Computed values

formula	functional	minimum distance across the interface d<sub>min</sub> [Å]	interface dipole potential step ΔV [eV]
hexagonal Cr<sub>2</sub>AlC (0001)/rhombohedral GeTe (11-20)	r²SCAN+rVV10	2.30	0.44